## tetragonal LaPd2O4 (I4_1/a, No. 88), neutral La monovacancy (V_La), 28-atom host supercell, chemical potentials taken from the elemental phases
r²SCAN results
ΔE_f: 12.54 eV

## tetragonal Sc2AsSb (P4/mmm, No. 123), Se on the As site (Se_As), 1 in every 8 substituted
r²SCAN results
energy of substitution: -1.04 eV

## hexagonal YTlSeTe (P-6m2, No. 187)
GGA-PBEsol results
lowest zone-centre optic mode frequency (negative when imaginary): 35.77 cm⁻¹

## cubic Pu4Sb3P (Pm-3m, No. 221)
GGA-PBEsol results
calculated density: 10.38 g cm⁻³
average distance from each atom to its closest neighbor: 3.017 angstrom
lattice parameter a: 6.033 angstrom
average distance between Sb and its 6 nearest neighbours: 3.017 angstrom
average distance between P and its 6 nearest neighbours: 3.017 angstrom

## FeB-type titanium monosilicide(110) slab, 7.9-Å-thick slab
r²SCAN results
calculated band gap: 0.00 eV
experiment: bulk TiSi (Pnma): band gap = 0 eV (metallic, no gap)

## TiNb4WC4 (P-1), Mg substituting for Ti, 1 in 4
GGA-PBEsol results
D(E) averaged from about 0.4 eV below to about 0.4 eV above E_F: 0.385 states/eV per atom

## tetragonal Pd5Ni2 (I4/mmm, No. 139), Li on the Ni site (Li_Ni), 1 in every 10 substituted
r²SCAN results
remark: doubtful: it includes the strain energy of another functional's geometry
energy of substitution: -0.36 eV

## hexagonal Ti5Sn3 (P6_3/mcm, No. 193), Ta on the Ti site (Ta_Ti) (15-fold site), 1 in every 20 substituted
GGA-PBEsol results
lattice parameter a: 7.978 angstrom
lattice parameter c: 5.364 angstrom
average of the 15 shortest interatomic distances from the doping site: 3.171 angstrom
volume change per atom: -0.166 %

## tetragonal BaSn2Ge2(100) slab (I4/mmm, No. 139), 4.9-Å-thick slab
mBEEF results
remark: doubtful: it includes the strain energy of another functional's geometry
surface formation energy: 0.40 J/m2

## orthorhombic Ba5Ga2Sb (Fmmm, No. 69), neutral Ga monovacancy (V_Ga) (site 2 of 2), 32-atom host supercell, chemical potentials taken from the elemental phases
GGA-PBEsol results
ΔE_f: 1.19 eV

## monoclinic Nb2Mo3S7Se3 (Cm, No. 8)
r²SCAN+rVV10 results
calculated band gap: 0.00 eV

## orthorhombic RbSrCl3 (Pnma, No. 62)
r²SCAN results
lattice parameter a: 8.006 angstrom
cell parameter along the b axis: 10.97 angstrom
lattice parameter c: 7.639 angstrom
calculated density: 2.767 g cm⁻³
average distance from each atom to its closest neighbor: 2.961 angstrom
separation of the closest pair of atoms: 2.874 angstrom

## monoclinic Rb2Li4Ac2Bi3Sb (Cm, No. 8)
SevenNet-l3i5 (machine-learned potential) results
formation energy from the elements: -0.63 eV per atom

## Ta6Cu3Pd (Amm2)
EAM (force field) results
bulk modulus K: 136 GPa

## monoclinic In3Ga2P5 (C2, No. 5), neutral Ga antisite on the P site (Ga_P) (site 3 of 3), 30-atom host supercell, chemical potentials taken from the elemental phases
DFT-LDA results
remark: doubtful: it includes the strain energy of another functional's geometry
ΔE_f: 2.22 eV

## trigonal CsAu3S2 (P-3m1, No. 164), P on the S site (P_S), 1 in every 12 substituted
GGA-PBEsol results
total magnetic moment per cell: 1 Bohr magnetons
maximum site-projected spin moment: 0.235 Bohr magnetons